Calculated properties

An O atom (bonded to 2 Ga and 1 Zn at 1.85 to 1.94 Å) in a-InGaZnO4 (cooling rate 3 K/ps) (defect-free quenched configuration #1) was studied in r2SCAN (remark: such values missed their lab check; a learned potential made the glass), where its ¹⁷O QCC (C_Q) equals 5.43 MHz and its quadrupolar asymmetry equals 0.84.
An O atom (bonded to 3 In and 1 Ga; 2.52 Å from the defect) at an O vacancy holding one H (charge -1; as H on metal; the missing O was bonded to 4 In; nearest metals In at 1.8 Å, In at 2.0 Å, In at 2.6 Å, In at 2.8 Å and In at 3.4 Å) in amorphous InGaZnO_x (In/Ga/Zn molar ratio 4/1/1) was studied in r2SCAN (remark: such values missed their lab check; a learned potential made the glass; it may ionize in a larger cell; metals trap two of the electrons, and in HSE06 such forms are almost never as stable as charge +1), where its ¹⁷O QCC (C_Q) equals -1.87 MHz and its quadrupolar asymmetry equals 0.58.
An O atom (bonded to 3 In and 1 Ga at 1.95 to 2.42 Å) in amorphous InGaZnO_x (In/Ga/Zn molar ratio 10/1/1) (defect-free quenched configuration #2) was studied in r2SCAN (remark: such values missed their lab check; a learned potential made the glass), where its ¹⁷O QCC (C_Q) equals -1.93 MHz and its quadrupolar asymmetry equals 0.72.
An O atom (bonded to 4 Zn at 1.94 to 2.36 Å) in amorphous In-Zn oxide (In:Zn = 1:5) (defect-free, quenched sample 1) was studied in r2SCAN (remark: such values missed their lab check; a learned potential made the glass), where its ¹⁷O QCC (C_Q) equals -2.38 MHz and its quadrupolar asymmetry equals 0.54.
Within LAK on r2SCAN geometries, an O atom (bonded to 4 In; to 3 In without the defect; 3.26 Å from the defect) at an O vacancy holding one H (charge -1; as H on metal; the missing O was bonded to 3 In and 1 Ga; nearest metals Ga at 1.3 Å, In at 1.7 Å, In at 2.6 Å, In at 2.6 Å and In at 3.7 Å) in amorphous In-Ga oxide (In:Ga = 3:1) (remark: such values missed their lab check; a learned potential made the glass; metals trap two of the electrons, and in HSE06 such forms are almost never as stable as charge +1) is found to have a ¹⁷O QCC (C_Q) of -2.75 MHz.
An O atom (bonded to 1 In and 2 Ga; 2.75 Å from the defect) at interstitial H (charge -1; as a hydroxyl; nearest metals In at 2.5 Å, In at 2.7 Å, Zn at 2.7 Å, In at 2.8 Å and Ga at 3.0 Å) in amorphous InGaZnO_x (In/Ga/Zn molar ratio 2/1/1) was studied in HSE06 on r2SCAN geometries (remark: such values missed their lab check; a learned potential made the glass; metals trap two of the electrons, and in HSE06 such forms are almost never as stable as charge +1; includes a lasting rearrangement of the glass), where its ¹⁷O QCC (C_Q) equals 6.28 MHz.
Within HSE06 on r2SCAN geometries, an O atom (bonded to 1 In and 3 Zn; 3.91 Å from the defect) at an O vacancy holding one H (charge +1; as H on metal; the missing O was bonded to 1 In, 2 Ga and 1 Zn; nearest metals Ga at 1.8 Å, Zn at 2.0 Å, Ga at 2.3 Å, In at 2.6 Å and In at 3.3 Å) in amorphous InGaZnO_x (In/Ga/Zn molar ratio 2/1/3) (remark: such values missed their lab check; a learned potential made the glass; the sign means little, as η is near 1) is found to have a ¹⁷O QCC (C_Q) of -3.22 MHz.
An O atom (bonded to 2 In and 1 Ga at 1.87 to 2.15 Å) in a-In-Ga-O (cation ratio In:Ga = 1:2) (defect-free quenched configuration #2) was studied in r2SCAN (remark: such values missed their lab check; a learned potential made the glass), where its ¹⁷O QCC (C_Q) equals 4.14 MHz and its quadrupolar asymmetry equals 0.65.
An O atom (bonded to 3 In and 1 Zn at 1.92 to 2.38 Å) in a-In-Zn-O (cation ratio In:Zn = 1:3) (defect-free quenched configuration #2) was studied in r2SCAN (remark: such values missed their lab check; a learned potential made the glass), where its ¹⁷O QCC (C_Q) equals -1.53 MHz and its quadrupolar asymmetry equals 0.32.
An O atom (bonded to 1 Ga and 2 Zn; 3.05 Å from the defect) at an O vacancy (charge 0; the missing O was bonded to 1 In, 1 Ga and 1 Zn; nearest metals Ga at 1.4 Å, In at 1.8 Å, Zn at 2.4 Å, Zn at 3.2 Å and Zn at 3.3 Å) in amorphous InGaZnO_x (In/Ga/Zn molar ratio 1/1/2) was studied in HSE06 on r2SCAN geometries (remark: such values missed their lab check; a learned potential made the glass), where its ¹⁷O QCC (C_Q) equals 4.79 MHz.
An O atom (bonded to 3 In and 1 Zn; 3.95 Å from the defect) at interstitial H (charge -1; as a hydroxyl; nearest metals Zn at 2.3 Å, In at 2.5 Å, Zn at 2.5 Å, In at 2.6 Å and Ga at 2.7 Å) in amorphous InGaZnO_x (In/Ga/Zn molar ratio 2/1/2) was studied in r2SCAN (remark: such values missed their lab check; a learned potential made the glass; it may ionize in a larger cell; metals trap two of the electrons, and in HSE06 such forms are almost never as stable as charge +1; includes a lasting rearrangement of the glass), where its ¹⁷O QCC (C_Q) equals -1.83 MHz and its quadrupolar asymmetry equals 0.60.
An O atom (bonded to 2 In and 2 Ga; 2.73 Å from the defect) at an O vacancy holding two H (charge 0; as two H on metals; the missing O was bonded to 1 In and 2 Ga; nearest metals Ga at 1.8 Å, In at 2.1 Å, Ga at 2.9 Å, Ga at 3.0 Å and Ga at 3.3 Å) in a-In-Ga-O (cation ratio In:Ga = 1:1) was studied in LAK on r2SCAN geometries (remark: such values missed their lab check; a learned potential made the glass; includes a lasting rearrangement of the glass), where its ¹⁷O QCC (C_Q) equals -2.57 MHz.
An O atom (bonded to 2 Ga and 1 Zn at 1.84 to 1.90 Å) in a-Ga-Zn-O (cation ratio Ga:Zn = 2:1) (defect-free quenched configuration #2) was studied in LAK on r2SCAN geometries (remark: such values missed their lab check; a learned potential made the glass), where its ¹⁷O QCC (C_Q) equals 4.83 MHz.
Within r2SCAN with semicore states, an O atom (bonded to 1 Ga and 3 Zn at 1.89 to 2.06 Å) in a-Ga-Zn-O (cation ratio Ga:Zn = 1:2) (defect-free quenched configuration #1) (remark: such values missed their lab check; a learned potential made the glass) is found to have a ¹⁷O QCC (C_Q) of -2.44 MHz.
An O atom (bonded to 2 In, 1 Ga and 1 Zn at 1.87 to 2.27 Å) in amorphous InGaZnO_x (In/Ga/Zn molar ratio 3/2/1) (defect-free quenched configuration #2) was studied in LAK on r2SCAN geometries (remark: such values missed their lab check; a learned potential made the glass), where its ¹⁷O QCC (C_Q) equals -1.45 MHz.
An O atom (bonded to 1 In, 1 Ga and 1 Zn; 2.70 Å from the defect) at interstitial H (charge -1; as H on metal; nearest metals Zn at 1.7 Å, Zn at 1.7 Å, Zn at 2.4 Å, Zn at 3.1 Å and In at 3.1 Å) in amorphous InGaZnO_x (In/Ga/Zn molar ratio 1/3/2) was studied in LAK on r2SCAN geometries (remark: such values missed their lab check; a learned potential made the glass; usually not the lowest form at this charge), where its ¹⁷O QCC (C_Q) equals 4.04 MHz.